{"formula": "zinc orthoarsenite", "sg": "P21/c", "xc": "DD-RSH-CAM", "theoretical band gap [eV]": 6.6}
{"formula": "MgY4In3", "sg": "I4/mmm", "case": "(100) surface, 13.1 Å film", "xc": "HSE06", "theoretical band gap [eV]": 0.0}
{"formula": "CoPtNi2", "sg": "I-4m2", "case": "(100) surface, 7.2 Å film", "xc": "HISS", "theoretical band gap [eV]": 0.0}
{"formula": "Y3PtAl3Si2(10-10) slab", "sg": "P-62m", "case": "5.9 Å thick", "xc": "HSE12", "theoretical band gap [eV]": 0.0}
{"formula": "diphosphorus trisulfide", "sg": "Pnma", "xc": "HSE06+D3(BJ)", "theoretical band gap [eV]": 1.4}
{"formula": "Sc3Sb2S(10-10) slab", "sg": "P-3m1", "case": "13.6 Å thick", "xc": "PBEsol", "theoretical band gap [eV]": 0.0}
{"formula": "V4Pt5Au(110) slab", "sg": "P4/mmm", "case": "5.7 Å thick", "xc": "HSE06", "theoretical band gap [eV]": 0.0}
{"formula": "W7Cr6", "sg": "R-3m", "xc": "LDA", "theoretical band gap [eV]": 0.0}
{"formula": "Ir4P5N3", "sg": "P1", "xc": "CAM-B3LYP", "theoretical band gap [eV]": 3.6}
{"formula": "ordered Cd0.4Hg0.4Zn0.2Se", "sg": "I-4m2", "xc": "HISS", "theoretical band gap [eV]": 1.1}
{"formula": "Nb4SbSe8(001) slab", "sg": "F-43m", "case": "10.6 Å thick", "xc": "HSE06", "theoretical band gap [eV]": 0.0}
{"formula": "lutetium niobate", "sg": "C2/m", "xc": "r2SCAN", "theoretical band gap [eV]": 3.8}
{"formula": "Fe5Co", "sg": "P-3m1", "case": "(11-20) surface, 5.9 Å film", "xc": "HSE06", "theoretical band gap [eV]": 0.0}
{"formula": "NiSn3", "sg": "P63/m", "xc": "LDA", "theoretical band gap [eV]": 0.0}
{"formula": "Ba4Hg2AsP3", "sg": "P1", "xc": "r2SCAN0", "theoretical band gap [eV]": 1.7}
{"formula": "Ti2N2S", "sg": "Cmc21", "xc": "optPBE-vdW", "theoretical band gap [eV]": 1.3}